{"formula": "SiS", "sg": "Cmcm", "xc": "HSE06 with spin-orbit coupling", "excess of the least direct gap over the band gap by HSE06 with spin-orbit coupling [eV]": 0.12, "narrowing of HSE06's band gap by spin-orbit coupling [eV]": 0.00}
{"formula": "NbO2", "sg": "P2_1/c", "xc": "HSE06 with spin-orbit coupling", "excess of the least direct gap over the band gap by HSE06 with spin-orbit coupling [eV]": 0.40, "narrowing of HSE06's band gap by spin-orbit coupling [eV]": 0.02}
{"formula": "B3Se2S", "sg": "P-3m1", "xc": "HSE06 with spin-orbit coupling", "excess of the least direct gap over the band gap by HSE06 with spin-orbit coupling [eV]": 1.00, "narrowing of HSE06's band gap by spin-orbit coupling [eV]": 0.03}
{"formula": "SrPtO3", "sg": "Pnma", "xc": "HSE06 with spin-orbit coupling", "excess of the least direct gap over the band gap by HSE06 with spin-orbit coupling [eV]": 0.00, "narrowing of HSE06's band gap by spin-orbit coupling [eV]": 0.15}